Compound & Space group & System & Method & Remark & Result \\
\hline
C4H8N10S8 & P-1 & - & rVV10 & doubtful & directionally averaged hole effective mass (harmonic mean) 2.562 m₀ \\
Cs2MnBr4 & I4/mmm & - & PBEsol & not the ground state & directionally averaged hole effective mass (harmonic mean) 0.480 m₀; polycrystalline shear modulus in the Voigt-Reuss-Hill approximation 7.29 GPa; aggregate Young's modulus Y (VRH) 19.24 GPa; C11 33.68 GPa; C12 9.15 GPa; C13 10.43 GPa \\
Mg2LaTaO6 & R-3 & +1% uniaxial strain along [11-20] & r2SCAN & doubtful & directionally averaged hole effective mass (harmonic mean) 2.672 m₀ \\
SiH8 & I-4m2 & under 2 GPa pressure & LDA & - & directionally averaged hole effective mass (harmonic mean) 1.038 m₀ \\
TlGeBiI6 & P312 & - & r2SCAN & - & directionally averaged hole effective mass (harmonic mean) 0.496 m₀ \\
C2H9N4Te4P & Cc & - & rVV10 & - & directionally averaged hole effective mass (harmonic mean) 0.799 m₀ \\
Ga2Al3P5 & R3m & +1.2% uniaxial strain along [11-20] & PBEsol & - & directionally averaged hole effective mass (harmonic mean) 0.289 m₀; strain energy 1.117 meV atom⁻¹; σ_uniaxial (tensile > 0) 1.508 GPa \\
GaAl2BN4 & P2/m & - & SCAN & - & directionally averaged hole effective mass (harmonic mean) 0.623 m₀ \\
InSc4N5 & I4/m & +0.75% (001) biaxial strain & optB88-vdW & - & directionally averaged hole effective mass (harmonic mean) 0.446 m₀ \\
Ag2Al2SeS3 & C2 & - & HSE06 & doubtful & directionally averaged hole effective mass (harmonic mean) 0.733 m₀ \\
NaGaGeSe4 & I-4 & - & GAM & doubtful & directionally averaged hole effective mass (harmonic mean) 1.555 m₀ \\
C4H6N4O3S2 & P-1 & at 6 GPa & r²SCAN+D3(BJ) & doubtful & directionally averaged hole effective mass (harmonic mean) 4.008 m₀ \\
PdO2F2 & P-1 & +2.4% (100) biaxial strain & LDA & - & directionally averaged hole effective mass (harmonic mean) 2.908 m₀ \\
Rb2SrCaAsP & Pm & uniaxial strain ∥ [100]: +3% & r²SCAN+D3(BJ) & doubtful & directionally averaged hole effective mass (harmonic mean) 1.234 m₀ \\
C4H9NO4Se & Pc & - & r²SCAN+D3(BJ) & - & directionally averaged hole effective mass (harmonic mean) 2.260 m₀ \\
InSbF6 & C2/m & -1.5% uniaxial strain along [100] & r2SCAN & doubtful & directionally averaged hole effective mass (harmonic mean) 1.310 m₀ \\